Computed values

| Crystal | Space group | System | Theory | Result | experiment |
|---|---|---|---|---|---|
| NiPdAs | P-62m | - | DFT-r2SCAN | magnetic moment 0.00 μB/atom | - |
| (001) TaRuH surface | Pmma | - | r2SCAN+rVV10 | work function 4.19 eV | - |
| S impurity in Al42In6N48 | - | - | HSE (32% exact exchange) | energy over the unstrained binaries 69 meV per cation | - |
| Si: the Si(001) surface with 1 Cl and 2 H added, structure 4fd27e | - | - | DFT-r2SCAN | energy from the start -1.51 eV | - |
| Ca3PH2Br | P4/mmm | - | DFT-r2SCAN | formation energy -1.12 eV/atom | - |
| (101) LaAuSb2 surface | P4/nmm | - | r2SCAN+rVV10 | work function 4.30 eV | - |
| BaPdSi3 | I4mm | (100) surface | DFT-PBE | surface energy 0.73 J/m2 | - |
| CuScSe2 | P3m1 | - | HSE06+D3 | calculated least direct gap 2.27 eV; density 5.49 g/cm³; energy above competing phases 16 meV/atom | CuScSe2 (trigonal, P-3): density 5.39 g/cm³ (X-ray) |
| Gd2Co2I | P-6m2 | - | DFT-r2SCAN | density 7.79 g/cm³; energy above competing phases -31 meV/atom; cohesive energy 4.33 eV/atom; states at Fermi level 1.00 per eV per atom | - |
| CaMgSn2O6 | R3 | - | r2SCAN+rVV10 | hole mass in the heaviest direction 9.36 mₑ; holes' distance to the next band at their edge 0.26 eV; electrons' least distance to the next band, among the states near their edge 3.93 eV; holes' least distance to the next band, among the states near their edge 0.03 eV | - |
| Y2TeS2 | Immm | H interstitial defect | the study of a defect (r2SCAN, against HSE06's band edges) | defect's formation energy in mid-gap, under the growth that favours it 1.75 eV | - |
| Sc2Ni3Sn2 | R3m | - | DFT-r2SCAN | density 7.14 g/cm³; energy above competing phases -24 meV/atom; cohesive energy 4.68 eV/atom; states at Fermi level 0.60 per eV per atom | - |
| LuInS3 | Cmc2_1 | - | DFT-r2SCAN | bulk modulus 27 GPa | - |
| TlPb2BrCl6 | P2_1/m | - | r2SCAN+rVV10 | magnetic moment 0.00 μB/atom | - |
| ScAlO3 | R3c | - | r2SCAN+rVV10 | density 4.12 g/cm³; energy above competing phases 50 meV/atom; cohesive energy 6.89 eV/atom | ScAlO3 (perovskite, Pnma): density 4.28 g/cm³ |
| CsYO2 | P63/mmc | - | r2SCAN+rVV10 | volume 18.2 Å³/atom | - |
| BaTa2O3(AsO4)2 | R32 | neutral vacant O site | DFT-PBEsol | change of the net moment by a vacancy 0.00 μB | - |
| Ca3Mg4Si4 | Immm | - | DFT-PBEsol | magnetic moment 0.00 μB/atom | - |
| wolframite-type GaTaO4 | P2/c | - | DFT-r2SCAN | bulk modulus 224 GPa | - |
| CdThV2O8 | I-4m2 | - | r2SCAN+rVV10 | magnetic moment 0.00 μB/atom | - |
| CeRh6Si4 | P-6m2 | - | DFT-PBEsol | energy to lift an f electron into the empty bands, in the Hubbard-I limit 1.2 eV | - |
| LaPtInGe | Immm | - | DFT-r2SCAN | volume 23.0 Å³/atom | - |
| AgScSe2 | P-3m1 | - | r2SCAN+rVV10 | density 6.02 g/cm³; energy above competing phases -4 meV/atom; cohesive energy 4.48 eV/atom | AgScSe2 (orthorhombic, AgErSe2 type, P212121): density 5.33 g/cm³ (X-ray density) |
| BaRh2B2 | Fddd | (101) surface | DFT-r2SCAN | surface energy 1.06 J/m2 | - |